Simulation summary

hexagonal Er3NiAl3Ge2 (P-62m, hexagonal); r²SCAN; Ge 4s orbital occupancy per atom 1.2; centroid of the occupied Ge 4s PDOS (EF = 0) -9.26 eV; Ge 4p orbital occupancy per atom 3.0; centroid of the occupied Ge 4p PDOS (EF = 0) -3.17 eV